First-principles data

the aqueous half-reaction [Cu(OH)(H2O)5]⁺ + e⁻ ⇌ [Cu(OH)(H2O)] + 4 H2O was studied in ωB97M-V/SMD//B3LYP-D4 with no outer waters and a literature proton hydration energy (remark: this method missed its lab check; the method's mean absolute error on like measurements is 0.49 V), where its E° vs SHE equals 0.60 V.